DFT results

MoIrCo (No. 11) by PBEsol => Debye temperature ΘD from the average sound velocity 454.7 K